optB86b-vdW predicts that Ti2NbAu2 in I4/mmm has a magnetic moment of 0.0 μB/atom.
r²SCAN gives NH4AgZn2F6 in Pmn21 a magnetic moment of 0.0 μB/atom.
r2SCAN+rVV10 gives Mg3HgBe4Te8 in P-4, No. 81 a magnetic moment of 0.0 μB/atom.
r2SCAN+rVV10 predicts that BaPt in P6_3/mmc, No. 194 has a magnetic moment of 0.0 μB/atom.